formula, case, method, remark, passivation reaction energy (negative if exothermic) exchanging atoms with N2 molecules and graphite (Fermi level at mid-gap of 4H-SiC) [eV]
Si vacancy with 2 N in place of 2 C beside it near the interface of nitrided SiO2 on the polar faces of 4H-SiC, "3.2 Å deep on the 4H-SiC side of interface 1, nitrided SiO2/Si-face 4H-SiC(0001)", HISS, one site in one model; the defect moves or rebonds away from this site; its rebonding leaves an atom further out short of a bond; a broken-symmetry spin state; not checked against measurements, -5.94